Calculated properties

Ta2WNb3 [Amm2] / PET-MAD-S 1.6 (machine-learned potential) / ΔHf -0.01 eV per atom
PbTe2 [I4/mcm] / HSE06 / mean atomic volume 33.3 Å³ per atom